Computed values

amorphous InGaZnO4 (cooled at 270 K/ps), O atom (neighbours Zn at 1.91 Å (which has 3 O), Zn at 1.93 Å (4 O), Zn at 2.07 Å (4 O), In at 2.24 Å (5 O); 2.67 Å from the defect) at an O vacancy (charge +1; the missing O was bonded to 2 In, 1 Ga and 1 Zn; nearest metals Ga at 1.9 Å, Zn at 2.0 Å, In at 2.2 Å, In at 2.3 Å and In at 3.7 Å) | HSE06 on r2SCAN geometries (remark: a learned potential made the glass; it may ionize in a larger cell; this form is never the stable one in HSE06) | local s spin magnetization inside the PAW sphere 0.008 electrons | p spin population ρp inside the atom's PAW sphere 0.023 electrons